Computed values

Crystal, Space group, Theory, Remark, Total magnetic moment per atom [Bohr magnetons per atom]
Th3Ni3Sb4, "I-43d, cubic", r2SCAN+rVV10, -, 0.00
UO2(SeO3) (uranyl selenite), "P21/m, monoclinic", r2SCAN+rVV10, -, 0.00
TaWSi4, P6422, DFT-r2SCAN, -, 0.00
BaRhGe3, "I4mm, tetragonal", DFT-r2SCAN, -, 0.00
Tl2ZnSe2, "P-4m2, tetragonal", HSE06+D3, -, 0.00
La2Pt2In, "P4/mbm, tetragonal", DFT-r2SCAN, -, 0.00
TlHfF7, P42nm, DFT-r2SCAN, -, 0.00
LaS, Pm-3m, DFT-r2SCAN, -, 0.29
Li3CuO2, Pn-3m, rev-vdW-DF2, -, 0.00
Na2SiTeO6, "P-1, triclinic", DFT-r2SCAN, -, 0.00
Li2Ba3HfSi3, "Pmmn, orthorhombic", r2SCAN+rVV10, -, 0.00
BaNi2Al9, "P6/mmm, hexagonal", DFT-r2SCAN, -, 0.00
Ce4H(NH2)3N4, "P1, triclinic", DFT-PBEsol, -, 0.00
YScO2Te, "I4mm, tetragonal", DFT-HSE06, -, 0.00
PdBi, "Cmcm, orthorhombic", DFT-r2SCAN, -, 0.00
LaNdThAl6, P6mm, DFT-r2SCAN, 4f moments left out, 0.00
Sr2Y2RhPd3, "Pmm2, orthorhombic", DFT-r2SCAN, -, 0.00
Hf2Ge, "I4/mcm, tetragonal", DFT-r2SCAN, -, 0.00
Hg2Mo2O7, P2/c, DFT-r2SCAN, -, 0.00
PbTh3Si4O16, P-4m2, r2SCAN+rVV10, -, 0.00
Ca3(CN2)S2, P-3m1, DFT-r2SCAN, -, 0.00
PaAu2In, "Fm-3m, cubic", DFT-r2SCAN, -, 0.00
NaTlO2, R-3m, DFT-r2SCAN, -, 0.00
Hf2WB6, R-3m, DFT-r2SCAN, -, 0.00
Ac2NiCu, "Fm-3m, cubic", DFT-r2SCAN, -, 0.00
CaDySi2, "Pmmn, orthorhombic", DFT-r2SCAN, 4f moments left out, 0.00
SnB2O3F2, "P31m, trigonal", r2SCAN+rVV10, -, 0.00
Ca4OF6, "P42/nmc, tetragonal", DFT-r2SCAN, -, 0.00
TmCuGa3, I4mm, DFT-r2SCAN, 4f moments left out, 0.00
ThAl2, "P6/mmm, hexagonal", DFT-PBE, -, 0.00
BaZnBr4, "P212121, orthorhombic", r2SCAN+rVV10, -, 0.00
HfSeS, I4/m, r2SCAN+rVV10, -, 0.00